Formula	Case	Theory	Remark	Result
silicon channel with a P₂Si₂O₉ dielectric	-	DFT (r2SCAN)	a learned potential made the glass; this method failed its lab check	mass density of the insulator 2.057 g/cm3; optical dielectric constant of the insulator 2.039
Si→Sn substitution at the Ti₅Si₃(10-11)/Si(001) junction interface	1.69×10¹⁴ cm⁻²	hybrid DFT (HSE06)	another sort of site lies lower; the contact is strongly strained; an idealized interface; the same calculation in r2SCAN failed its lab check	site energy w.r.t. the main interface site (substitutional, bulk-like Si) 0.42 eV; substitutional impurity energy in the third atomic plane of silicon, referenced to the principal interface site 0.00 eV; relative energy when substituting for Si in the first Si atomic layer (main interface site = 0) 0.11 eV; energy for Si-site substitution in the Ti₅Si₃ interior with respect to the main interfacial site 1.46 eV
film of yttrium disilicide (10-10) (P6/mmm) on tantalum carbide (100) (Fm-3m)	-	r2SCAN+rVV10	-	work of separation 1.47 J/m2; shortest interatomic distance across the interface 1.87 angstrom; Φ(YSi₂) − Φ(TaC) 1.00 eV
Fm-3m TiN(100) on Cmcm BaZnOS(010)	-	r2SCAN+rVV10	-	shortest interatomic distance across the interface 2.66 angstrom; interface dipole -0.30 eV
film of indium phosphide (110) (F-43m) on copper indium diselenide (110) (I-42d)	-	r2SCAN+rVV10	-	work of separation 1.39 J/m2; shortest interatomic distance across the interface 2.22 angstrom; interface dipole -0.17 eV
aluminum(110)–monolayer antimonene interface	-	r2SCAN+rVV10 with HSE06 band edges	this method failed a lab check: a barrier's change between two contacts, against spectra	n-type barrier height 0.724 eV; p-type barrier height 0.745 eV
P63/mmc ZrNi3(10-10) on P-3m1 ZrSe2(0001)	-	r2SCAN+rVV10	-	shortest interatomic distance across the interface 2.30 angstrom; interface dipole -1.32 eV
PtSeTe on In2Se3-oct	-	r2SCAN+rVV10	unreliable, as it has next to no gap	Eb 14.78 meV/Å^2; vdW gap width 3.532 angstrom; interface dipole -0.406 eV
molybdenum ditelluride (001) (P2₁/m)/Ge₂As₂Te₅(0001) (P-3m1) interface	-	r2SCAN+rVV10 with HSE06 band edges	this method failed a lab check: a barrier's change between two metals on one substrate	n-type barrier height 0.37 eV; p-type barrier height 0.08 eV
film of bismuth(0001) (R-3m) on thallium bismuth telluride (0001) (R-3m)	-	r2SCAN+rVV10	-	shortest interatomic distance across the interface 3.37 angstrom; interface dipole 0.40 eV
film of HfRu(110) (Pm-3m) on CsHgF₃(110) (Pm-3m)	-	r2SCAN+rVV10	this method failed a lab check: work of separation	work of separation 3.24 J/m2
HfSSe/WSSe vdW heterojunction	-	r2SCAN+rVV10	-	Eb 15.87 meV/Å^2; vdW gap width 3.522 angstrom; interface dipole 0.073 eV
copper tungsten sulfide/tungsten ditelluride vdW heterojunction	-	r2SCAN+rVV10	-	Eb 14.74 meV/Å^2; vdW gap width 3.459 angstrom; interface dipole 0.107 eV
interface between ruthenium(0001) and fluorite-type thorium dioxide (111)	-	r2SCAN+rVV10	-	interfacial spacing d 1.85 angstrom
Fd-3m YNi2(110) on C2/m As2Te3(001)	-	r2SCAN+rVV10	this method failed a lab check: work of separation	work of separation 2.75 J/m2
interface between nickel monoaluminide (110) and orthorhombic perovskite-type lanthanum gallate (120)	-	r2SCAN+rVV10	this method failed its lab check	work of separation 1.02 J/m2; work of adhesion Wad (at most 2γ_metal) 1.02 J/m2; equilibrium wetting angle θeq 119 °